Simulation summary

Formula; Case; Method; Remark; Fermi level above the monoclinic HfO2 VBM at which charge states 0 and -2 have equal formation energy [eV]
Si on Hf's site near the interface of monoclinic HfO2(001) on amorphous SiO2; 1.3 Å into the monoclinic HfO2 from interface 1, at a site bonded to 7 O; DFT (r2SCAN); "one site in one model; the same calculation in HSE06 missed its lab check"; 4.35